Calculated properties

Cu in Fm3̄m, cleavage fracture on a (111) plane decorated with Sc_Cu substitutional defects, Γ_Sc = 4.52 nm⁻² (1 per 4 primitive 2D cells), cell charge q = 0, cleaved between atomic planes spaced by 2.06 Å / r2SCAN (remark: this method missed its lab check) / change in the relaxed work of separation per Sc atom (its segregation energy from the crystal to the new surface, negative if it embrittles): -0.91 eV / relative change in the relaxed work of separation (from the pure crystal's): -21.0 %